amorphous Al54B46 oxynitride with 11% N by r2SCAN+rVV10 (remark: a learned potential made the glass) -> gravimetric density 2.651 g/cm³, Young's modulus 106 GPa, cation coordination number (mean) 3.88, average bond length d_avg 1.665 Å, energy of formation ΔE_f -2.68 eV per atom
amorphous Sn42In31Si27 oxide by r2SCAN+rVV10 (remark: a learned potential made the glass) -> gravimetric density 5.562 g/cm³, Young's modulus 107 GPa, cation coordination number (mean) 5.27, average bond length d_avg 2.000 Å, energy of formation ΔE_f -2.07 eV per atom
amorphous 48.1Bi2O3·51.9TiO2 by r2SCAN+rVV10 (remark: a learned potential made the glass) -> gravimetric density 7.477 g/cm³, Young's modulus 67.2 GPa, cation coordination number (mean) 5.57, average bond length d_avg 2.192 Å, energy of formation ΔE_f -2.12 eV per atom
a-(In2O3)0.835(WO3)0.165 by r2SCAN+rVV10 (remark: a learned potential made the glass) -> gravimetric density 7.010 g/cm³, Young's modulus 105 GPa, cation coordination number (mean) 5.66, average bond length d_avg 2.131 Å, energy of formation ΔE_f -1.85 eV per atom
amorphous 31HfO2·14.9Al2O3·27.6TiO2·26.4SiO2 by r2SCAN+rVV10 (remark: a learned potential made the glass) -> gravimetric density 5.032 g/cm³, Young's modulus 122 GPa, cation coordination number (mean) 5.13, average bond length d_avg 1.908 Å, energy of formation ΔE_f -3.30 eV per atom
Fe42Co21B15P22 metallic glass by r²SCAN (remark: a learned potential made the glass) -> gravimetric density 6.925 g/cm³, mean coordination 11.1, average bond length d_avg 2.424 Å, energy of formation ΔE_f -0.134 eV per atom
a-Ge36Si17Sb16Te31 by r2SCAN+rVV10 (remark: a learned potential made the glass) -> gravimetric density 5.087 g/cm³, Young's modulus 39.0 GPa, mean coordination 3.26, average bond length d_avg 2.593 Å, energy of formation ΔE_f 0.102 eV per atom
amorphous 67.5ZrO2·20.5La2O3·12TiO2 by r2SCAN+rVV10 (remark: a learned potential made the glass) -> gravimetric density 5.643 g/cm³, Young's modulus 112 GPa, cation coordination number (mean) 6.63, average bond length d_avg 2.259 Å, energy of formation ΔE_f -3.69 eV per atom
amorphous As37Se63 by a learned potential -> specific mass 4.246 g/cm³, atomic number density ρ_0 33.01 atoms/nm³, mean coordination number ⟨r⟩ 2.374
amorphous 40.7In2O3·22Al2O3·37.4SnO2 by r2SCAN+rVV10 (remark: a learned potential made the glass) -> gravimetric density 5.993 g/cm³, Young's modulus 117 GPa, cation coordination number (mean) 5.43, average bond length d_avg 2.053 Å, energy of formation ΔE_f -2.14 eV per atom
amorphous Y55Zr18Nb15Ti12 oxide by r2SCAN+rVV10 (remark: a learned potential made the glass) -> gravimetric density 5.161 g/cm³, Young's modulus 109 GPa, cation coordination number (mean) 6.41, average bond length d_avg 2.194 Å, energy of formation ΔE_f -3.62 eV per atom
a-(ZnO)0.488(In2O3)0.22(SnO2)0.293 by r2SCAN+rVV10 (remark: a learned potential made the glass) -> gravimetric density 6.422 g/cm³, Young's modulus 109 GPa, cation coordination number (mean) 5.21, average bond length d_avg 2.083 Å, energy of formation ΔE_f -1.70 eV per atom
a-As26Se74 by a learned potential -> specific mass 4.210 g/cm³, atomic number density ρ_0 32.54 atoms/nm³, mean coordination number ⟨r⟩ 2.262
amorphous As24Te48.6Se27.4 by a learned potential -> specific mass 5.096 g/cm³, atomic number density ρ_0 30.19 atoms/nm³, mean coordination number ⟨r⟩ 2.35
a-Zr0.41Hf0.32Ba0.27O0.742N0.658 by r2SCAN+rVV10 (remark: a learned potential made the glass) -> gravimetric density 6.592 g/cm³, Young's modulus 91.9 GPa, cation coordination number (mean) 5.71, average bond length d_avg 2.334 Å, energy of formation ΔE_f -2.58 eV per atom
Fe69Al8Hf5B18 metallic glass by r²SCAN (remark: a learned potential made the glass) -> gravimetric density 7.570 g/cm³, mean coordination 12.1, average bond length d_avg 2.521 Å, energy of formation ΔE_f -0.0444 eV per atom
amorphous Al37Nb34Hf29 oxide by r2SCAN+rVV10 (remark: a learned potential made the glass) -> gravimetric density 5.456 g/cm³, Young's modulus 105 GPa, cation coordination number (mean) 5.45, average bond length d_avg 1.967 Å, energy of formation ΔE_f -3.20 eV per atom
a-Si0.81Al0.1B0.09O0.346N1.039 by r2SCAN+rVV10 (remark: a learned potential made the glass) -> gravimetric density 2.921 g/cm³, Young's modulus 218 GPa, cation coordination number (mean) 3.97, average bond length d_avg 1.717 Å, energy of formation ΔE_f -1.48 eV per atom
amorphous Si72Al28 oxynitride with 23% N by r2SCAN+rVV10 (remark: a learned potential made the glass) -> gravimetric density 2.644 g/cm³, Young's modulus 119 GPa, cation coordination number (mean) 4.07, average bond length d_avg 1.702 Å, energy of formation ΔE_f -2.50 eV per atom
amorphous Ge31Se48S21 by r2SCAN+rVV10 (remark: a learned potential made the glass) -> gravimetric density 3.644 g/cm³, Young's modulus 14.9 GPa, mean coordination 2.62, average bond length d_avg 2.331 Å, energy of formation ΔE_f -0.209 eV per atom
a-Sn15Ge13As22Se50 by r2SCAN+rVV10 (remark: a learned potential made the glass) -> gravimetric density 4.859 g/cm³, Young's modulus 22.2 GPa, mean coordination 2.76, average bond length d_avg 2.542 Å, energy of formation ΔE_f -0.165 eV per atom
amorphous 58.6HfO2·26.4WO3·9.8La2O3·5.2Al2O3 by r2SCAN+rVV10 (remark: a learned potential made the glass) -> gravimetric density 7.650 g/cm³, Young's modulus 94.6 GPa, cation coordination number (mean) 6.16, average bond length d_avg 2.128 Å, energy of formation ΔE_f -3.29 eV per atom
amorphous 72.6ZnO·27.4Ga2O3 by r2SCAN+rVV10 (remark: a learned potential made the glass) -> gravimetric density 5.309 g/cm³, Young's modulus 94.9 GPa, cation coordination number (mean) 4.30, average bond length d_avg 1.935 Å, energy of formation ΔE_f -1.77 eV per atom
a-Ga15Ge37Se48 by a learned potential -> specific mass 4.733 g/cm³, atomic number density ρ_0 37.88 atoms/nm³, mean coordination number ⟨r⟩ 3.23
amorphous 34.4In2O3·21.9Ga2O3·23.4SnO2·20.3SiO2 by r2SCAN+rVV10 (remark: a learned potential made the glass) -> gravimetric density 5.785 g/cm³, Young's modulus 99.2 GPa, cation coordination number (mean) 5.13, average bond length d_avg 2.020 Å, energy of formation ΔE_f -2.00 eV per atom
a-Al0.64Zr0.36O0.738N0.628 by r2SCAN+rVV10 (remark: a learned potential made the glass) -> gravimetric density 4.137 g/cm³, Young's modulus 167 GPa, cation coordination number (mean) 4.78, average bond length d_avg 1.978 Å, energy of formation ΔE_f -2.42 eV per atom
amorphous 52.3ZrO2·31.4TiO2·12.2Ta2O5·4.1Lu2O3 by r2SCAN+rVV10 (remark: a learned potential made the glass) -> gravimetric density 6.055 g/cm³, Young's modulus 132 GPa, cation coordination number (mean) 6.21, average bond length d_avg 2.069 Å, energy of formation ΔE_f -3.44 eV per atom
a-Si0.8Sc0.2O1.603N0.198 by a learned potential -> specific mass 2.551 g/cm³, atomic number density ρ_0 71.86 atoms/nm³, mean coordination number (CN) of cations 4.256
amorphous 75.8SiO2·24.2Al2O3 by r2SCAN+rVV10 (remark: a learned potential made the glass) -> gravimetric density 2.390 g/cm³, Young's modulus 77.9 GPa, cation coordination number (mean) 4.06, average bond length d_avg 1.681 Å, energy of formation ΔE_f -3.00 eV per atom
Fe70Al18B12 metallic glass by r²SCAN (remark: a learned potential made the glass) -> gravimetric density 6.493 g/cm³, mean coordination 12.1, average bond length d_avg 2.532 Å, energy of formation ΔE_f -0.0214 eV per atom
a-(Al2O3)0.67(Y2O3)0.33 by r2SCAN+rVV10 (remark: a learned potential made the glass) -> gravimetric density 3.924 g/cm³, Young's modulus 127 GPa, cation coordination number (mean) 5.09, average bond length d_avg 2.007 Å, energy of formation ΔE_f -3.45 eV per atom
amorphous 39.1Al2O3·37.7HfO2·17.4SiO2·5.8La2O3 by r2SCAN+rVV10 (remark: a learned potential made the glass) -> gravimetric density 5.258 g/cm³, Young's modulus 126 GPa, cation coordination number (mean) 5.14, average bond length d_avg 1.967 Å, energy of formation ΔE_f -3.38 eV per atom